DFT results

When Zr6C3N (space group C2) is calculated with PET-OMAD-S (machine-learned potential), the V/N is 15 A^3/atom.
We ran r²SCAN on Ge2Si5C (space group P3m1) and found that its V/N is 18 A^3/atom.
We ran HSE06 on AgSe (space group I4/m) (-2.4% uniaxial strain along [001]) and found that its density of states within about 0.2 eV of the Fermi energy is 0.274 states/eV per atom.
We ran HSE06 on SnSiO4 (space group P321) and found that its V/N is 19 A^3/atom.
We ran PET-OMat-S (machine-learned potential) on CrTa11 (space group Cmmm) and found that its V/N is 18 A^3/atom.
When Pt3SnZrSe10 (space group P3m1) (+1.6% biaxial strain in the (0001) plane, other dimensions held) is calculated with GFN1-xTB (tight binding) (remark: doubtful: it relaxed to a cell whose proportions differ from the given one's by over 8%), the density of states within about 0.4 eV of the Fermi energy is 0.565 states/eV per atom, the strain-induced change in total energy is 4.610 meV/atom and the average in-plane stress (tensile positive) is 2.361 GPa.
We ran GGA-PBEsol on Co5MoWTi (space group Amm2) and found that its ΔH_f is -0.1 eV/atom.
We ran GGA-PBEsol on Pb3Zn2S5 (space group I-4m2) (remark: without LO-TO splitting) and found that its highest phonon wavenumber at q = 0 (without LO–TO splitting) is 278 1/cm.
When PbSe (space group P63mc) is calculated with HSE06, the theoretical minimum direct band gap is 0.379 eV. As measured, PbSe (rocksalt, Fm-3m) has a smallest direct gap of 0.29 eV (300 K).
When Ga3ZnTi2 (space group Cmmm) is calculated with MACE-MPA-0 (machine-learned potential) (remark: without LO-TO splitting), the highest phonon wavenumber at q = 0 (without LO–TO splitting) is 228 1/cm.
We ran r²SCAN on Ni4Co3Fe (space group Immm) (+1.6% biaxial strain in the (100) plane) and found that its density of states within about 0.2 eV of the Fermi energy is 0.810 states/eV per atom, its spin polarization around the Fermi energy is -66.20 %, its maximum local spin moment is 2.975 Bohr magnetons, its strain-induced change in total energy is 3.403 meV/atom and its average in-plane stress (tensile positive) is 2.957 GPa.
When Rb2SiH6 (space group Fm-3m) is calculated with DD-r2SCANH, the theoretical minimum direct band gap is 5.031 eV.